We ran transition-state theory on optB88-vdW//r²SCAN+rVV10 on the reaction [C12H28NSi]* + Ru(EtCp)2 → EtCp* + [C12H28NSi]Ru(EtCp)* (Ru(EtCp)2 = bis(ethylcyclopentadienyl)ruthenium) at a full inhibitor layer of (dimethylamino)dimethyl(octyl)silane (bound by SiMe2(nOct)(NMe2) → SiC12H28N* + ½ H2; 1.9 per nm²) on bare Ru(0001) surface (1.57 nm² cell, gas at 10 Pa) (remark: not checked against measurements; from a constrained structure, not a true saddle; with estimated vibrations) and found that its log10(k/s⁻¹) from the adsorbed state at 250 °C is -29.4.
We ran transition-state theory on optB88-vdW//r²SCAN+rVV10 on the reaction [C5H14NSi]* + Si(OH)(OtBu)3 → OH* + [C5H14NSi]Si(OtBu)3* (Si(OH)(OtBu)3 = tris(tert-butoxy)(hydroxy)silane) at a full inhibitor layer of (dimethylamino)trimethylsilane (bound by SiMe3(NMe2) → SiC5H14N* + ½ H2; 2.0 per nm²) on bare W(110) (1.48 nm² cell, gas at 10 Pa) (remark: not checked against measurements; from a constrained structure, not a true saddle; with estimated vibrations) and found that its log10(k/s⁻¹) from the adsorbed state at 250 °C is -31.2.
When the reaction SiMe3(NMe2) → SiC4H12N* + CH3* (SiMe3(NMe2) = (dimethylamino)trimethylsilane) on bare amorphous Al₂O₃ surface (1.11 nm² cell, gas at 10 Pa) is calculated with transition-state theory on rev-vdW-DF2//r²SCAN+rVV10 (remark: this method missed its lab check on sticking probabilities; one patch of a glass that a learned potential made), the log10(k/s⁻¹) from the adsorbed state at 250 °C is 2.2, the log10(k_−1/s⁻¹) for the reverse step at 250 °C is -2.3 and the log10 of the forward rate per site in s⁻¹ at 250 °C, ignoring the reverse reaction is 2.1.
We ran transition-state theory on optB88-vdW//r²SCAN+rVV10 on the reaction N-H* + HfCl4 → N-HfCl3* + HCl on Si(100)-(2×1), with one NH2 and one H on each dimer, and every NH2 on the same side of the row (1.18 nm² cell, gas at 10 Pa) (remark: r2SCAN+rVV10 missed its lab check on sticking probabilities; with estimated vibrations) and found that its log10(k/s⁻¹) from the adsorbed state at 250 °C is 3.6.
We ran transition-state theory on HSE06-D3(BJ)//r²SCAN+rVV10 on the reaction O-H* + CoCp(CO)2 → O-Co(CO)2* + CpH (CoCp(CO)2 = dicarbonyl(cyclopentadienyl)cobalt) at a full inhibitor layer of bis(dimethylamino)dimethylsilane (bound by SiMe2(NMe2)2 + H* → SiC4H12N* + C2H7N; 2.1 per nm²), less one molecule per cell, on amorphous SiO2 with 4.1 OH per nm² (1.45 nm² cell, gas at 10 Pa) (remark: not checked against measurements; one patch of a glass that a learned potential made; the reference layer relaxed to a lower form; the slab has a lower form; with estimated vibrations) and found that its log10(k/s⁻¹) from the adsorbed state at 250 °C is -8.1.
When the reaction RuO3(OH)* + H2 → RuHO2(OH)2* on disordered RuO2 layer on Ru(0001), with 3.8 OH per nm² (a model of ruthenium's native oxide), carrying the product of O-H* + RuO4 → O-RuO3(OH)* (1.57 nm² cell, gas at 10 Pa) is calculated with transition-state theory on rev-vdW-DF2//r²SCAN+rVV10 (remark: not checked against measurements; its electronic state is in doubt; one patch of a glass that a learned potential made; the reference surface relaxed to a lower form; the surface rearranged as it relaxed; with estimated vibrations), the log10(k/s⁻¹) from the adsorbed state at 250 °C is 3.7.
We ran transition-state theory on optB88-vdW//r²SCAN+rVV10 on the reaction [C5H4N]* + Ru(tmm)(CO)3 → [C5H4N]Ru(tmm)(CO)2* + CO (Ru(tmm)(CO)3 = tricarbonyl(trimethylenemethane)ruthenium) at a full inhibitor layer of pyridine (bound by pyridine → C5H4N* + ½ H2; 4.7 per nm²), less one molecule per cell, on bare Cu(111) surface (1.48 nm² cell, gas at 10 Pa) (remark: not checked against measurements; from a constrained structure, not a true saddle; with estimated vibrations) and found that its log10(k/s⁻¹) from the adsorbed state at 250 °C is -17.6.
When the reaction Hf(NMe2)4 → HfC6H18N3* + C2H6N* (Hf(NMe2)4 = tetrakis(dimethylamido)hafnium) at a full inhibitor layer of aniline (bound by aniline → C6H6N* + ½ H2; 3.9 per nm²) on Mo(110)-(2×1)-O (0.5 ML, threefold hollow sites) (1.82 nm² cell, gas at 10 Pa) is calculated with transition-state theory on rev-vdW-DF2//r²SCAN+rVV10 (remark: not checked against measurements; from a constrained structure, not a true saddle; the inhibitors move aside, over an unknown barrier; with estimated vibrations), the log10(k/s⁻¹) from the adsorbed state at 250 °C is -37.3.
We ran transition-state theory on rev-vdW-DF2//r²SCAN+rVV10 on the reaction [C7H5O2]* + Ru(tmm)(CO)3 → [C7H5O2]Ru(tmm)(CO)2* + CO (Ru(tmm)(CO)3 = tricarbonyl(trimethylenemethane)ruthenium) at a full inhibitor layer of benzoic acid (bound by PhCOOH → C7H5O2* + ½ H2; 5.6 per nm²) on TiN (100), bare (1.78 nm² cell, gas at 10 Pa) (remark: not checked against measurements; a structure isn't fully relaxed; from a constrained structure, not a true saddle; its electronic state is in doubt; other bonds change too; with estimated vibrations) and found that its log10(k/s⁻¹) from the adsorbed state at 250 °C is -141.9.
We ran transition-state theory on rev-vdW-DF2//r²SCAN+rVV10 on the reaction O-H* + Mo(PhEt)2 → O-Mo(PhEt)(PhEt·H)* (Mo(PhEt)2 = bis(ethylbenzene)molybdenum) on a-WO₃ surface (4.1 OH nm⁻²) representing the native oxide of tungsten (1.46 nm² cell, gas at 10 Pa) (remark: this method missed its lab check on sticking probabilities; a lower path may exist; a spin crossing wasn't calculated; an electron probably moves on adsorption; one patch of a glass that a learned potential made; the adsorbed molecule is an ion; the path was followed in a higher electronic state; with estimated vibrations) and found that its log10(k/s⁻¹) from the adsorbed state at 250 °C is 0.3.
When the reaction O-H* + acetone → O-(acetone·H)* on amorphous HfO₂ surface bearing 6.7 OH groups per nm² (1.19 nm² cell, gas at 10 Pa) is calculated with transition-state theory on optB88-vdW//r²SCAN+rVV10 (remark: r2SCAN+rVV10 missed its lab check on sticking probabilities; a lower path may exist; one patch of a glass that a learned potential made; with estimated vibrations), the log10(k/s⁻¹) from the adsorbed state at 250 °C is 2.3.
We ran transition-state theory on optB88-vdW//r²SCAN+rVV10 on the reaction O-H* + RuO4 → O-RuO3(OH)* on Si0.5Ge0.5(100), with OH on each dimer's Si and H on its Ge, on alternate sides of the row (1.22 nm² cell, gas at 10 Pa) (remark: r2SCAN+rVV10 missed its lab check on sticking probabilities; a lower path may exist; a lower, reacted state exists; an electron probably moves on adsorption; one random arrangement of the alloy; with estimated vibrations) and found that its log10(k/s⁻¹) from the adsorbed state at 250 °C is 8.6.